When LaAl4 (space group I4/mmm) is calculated with DFT-r2SCAN, the formation energy from the elements is -0.38 eV/atom. When LaAl4 (phase not stated) is measured, the formation enthalpy is -42.2 kcal/mol (298 K).